* In3Ga4P7 (R3m), on the lattice of In3Ga4As7: HSE calculated min. direct gap 0.978 eV
* BaSnF4 (Amm2), on the lattice of BaGeF4: DD-r2SCANH calculated min. direct gap 7.142 eV
* Cs2CaS2O8 (R-3m): GGA-PBEsol calculated min. direct gap 5.629 eV
* GePb2Si2C4Sn (P1): GGA-PBEsol calculated min. direct gap 0.552 eV
* In5GaAl2O12 (P1): WC calculated min. direct gap 1.967 eV
* TaNb2S6H3 (Cm), on the lattice of TaNb2Se6H3: r2SCAN+D3(BJ) calculated min. direct gap 1.972 eV
* M'-LuTaO4 (P2/c), on the lattice of InTaO4: GGA-PBEsol calculated min. direct gap 4.227 eV
* InGa2Al2P5 (Cm): r2SCAN0 calculated min. direct gap 3.019 eV